Simulation summary

formula, system, theory, E_mix (reference: Sb2OS2 and Bi2OS2 sheets of the same type) [meV/atom]
BiSb3O2S4, ultrathin sheet, DFT (r2SCAN), 26.01
BiSbOS2, sheet, SevenNet-l3i5 (machine-learned potential), -1.283